First-principles data

| Formula | Symmetry | Method | Result |
|---|---|---|---|
| AgInGeSe4 | I-4 | HSE06 hybrid DFT | volume 26.9 Å³/atom |
| B₆Fe₂₀Mn₃ | Fm3̄m, #225 | r2SCAN meta-GGA | density 7.31 g/cm³; energy above competing phases 51 meV/atom; cohesive energy 4.95 eV/atom; states at Fermi level 0.64 per eV per atom |